## IrCoGe (P4/nmm)
DFT (r2SCAN) results
ΔHf: -0.06 eV/atom

## Mg2Zn2S2SeTe (Pm), 2:2 superlattice
DFT-PBEsol results
remark: doubtful
hole effective mass mh* harmonically averaged over directions: 0.545 m_e